DFT results

r2SCAN run on In2TeS4 in I4/m, neutral indium vacancy (VIn), cell size N_atoms = 28 finished: average displacement of first-nearest-neighbor atoms away from the defect site = 0.178 Å, max. displacement of host atoms = 0.325 Å
r2SCAN+rVV10 run on Ti3Cu4 in I4/mmm, magnesium-for-titanium substitution (MgTi) (10-fold site), substitution level 1/15 finished: substitutional energy = 0.45 eV
HSE06 run on Ba2AuSb in P4/mmm finished: density of electronic states g(E) within roughly 0.4 eV on either side of the Fermi level = 0.270 states/eV per atom
r2SCAN+D3(BJ)+SOC run on Ta2NbWS8 in Pmm2, arsenic-for-sulfur substitution (AsS) (site 4 of 4), substitution level 1/32 (remark: doubtful: it includes the strain energy of another functional's geometry) finished: substitutional energy = 2.45 eV
r2SCAN+D3(BJ)-ATM run on HfMoO4 (110) surface in I41/amd, 7.0 Å thick film finished: net magnetic moment μ = 0.33 μB per atom
PBEsol run on BaAg2Bi2 in P21/m (remark: without LO-TO splitting) finished: highest phonon wavenumber at q = 0 (without LO–TO splitting) = 140 cm⁻¹
PBEsol run on WRh3 (001) surface in Pmmn, 14.2 Å thick film finished: WF = 5.06 eV
HSEsol run on Sc2As in P-62m finished: calculated electronic band gap = 0.00 eV
r2SCAN run on Nb2Ni3Al in P63/mmc finished: density of electronic states g(E) within roughly 0.4 eV on either side of the Fermi level = 1.228 states/eV per atom, Hill-averaged shear modulus G_H = 99.52 GPa, modulus of elasticity (Hill average) = 256.8 GPa, elastic tensor component C11 = 356.1 GPa, elastic tensor component C12 = 127.9 GPa, elastic tensor component C13 = 125.6 GPa
r2SCAN run on Ba2CuGeSi2 in Fmmm finished: lattice parameter a = 8.425 Å, lattice constant b = 10.05 Å, c-axis length = 14.59 Å
r2SCAN-L run on RuNi in P3m1, copper-for-nickel substitution (CuNi) (site 3 of 4), doped with 25% copper finished: density of electronic states g(E) within roughly 0.4 eV on either side of the Fermi level = 1.193 states/eV per atom
rMS-RPBEl run on Ta2W5 (0001) surface in R-3m, 6.4 Å thick film finished: WF = 4.07 eV
r2SCAN run on ordered AlP0.5As0.5 in C2 finished: lattice parameter a = 5.573 Å, lattice constant b = 16.72 Å, c-axis length = 5.573 Å
r2SCAN+D3(BJ) run on Hf2ZrS4Se2 in Cm, sheet, 1-layer-thick film finished: cleaving energy = 0.33 J/m²
PET-OMAD-S (machine-learned potential) run on PdPtCuAl in Fmmm finished: bulk elastic modulus = 185 GPa
HISS run on SrZn2F6 (11-20) surface in P-31m, 8.0 Å thick film finished: ionization potential = 10.13 eV
HSE06 run on MgCd5S5Se in P3m1, Sb substituting for Se, 1 in 4 (remark: doubtful: the k-mesh, or the interpolation on it, may be too coarse) finished: calculated largest energy gap near the Fermi level = 0.760 eV, total magnetic moment per cell = 0.000 μ_B, maximum local spin moment = 0.000 μ_B
HSE06 run on Hf4GaGeC2 in P-6m2, chlorine-for-carbon substitution (ClC), substitution level 1/8 finished: density of electronic states g(E) within roughly 0.4 eV on either side of the Fermi level = 0.287 states/eV per atom
HISS run on Ga2SiSe (110) surface in I-42d, 10.0 Å thick film finished: calculated electronic band gap = 1.54 eV
HSE06 run on Ti5Pt3 in P-4m2, neutral Ti vacancy (6-fold site), 32-atom cell, Pt-rich (remark: doubtful: it includes the strain energy of another functional's geometry) finished: defect formation energy = 2.06 eV
LDA run on FeRhNi2 in I4/mmm finished: net magnetic moment μ = 1.18 μB per atom
BEEF-vdW run on IrCo6 in P-6m2 finished: density of electronic states g(E) within roughly 0.4 eV on either side of the Fermi level = 1.050 states/eV per atom, DOS spin polarization near E_F = -37.92 %, maximum local spin moment = 1.666 μ_B
HSE06 run on Sn2Si3C2Ge3 in C2, gallium-for-tin substitution (GaSn), substitution level 1/6 (remark: doubtful: it includes the strain energy of another functional's geometry) finished: substitutional energy = -0.12 eV
HSE06 run on Y2CuTe (010) surface in Cmcm, 11.2 Å thick film (remark: doubtful: it includes the strain energy of another functional's geometry) finished: surface formation energy = 0.24 J/m²